{"compound": "PtAg", "space_group": "P4/mmm", "method": "SCAN", "theoretical VBM–CBM gap [eV]": 0.00}
{"compound": "Li2ZnCdAs2", "space_group": "P-4m2", "method": "PBE+D3(BJ)+U", "theoretical VBM–CBM gap [eV]": 0.56}